Mg₂V₃CN₄ (#166); r2SCAN; bulk modulus 247 GPa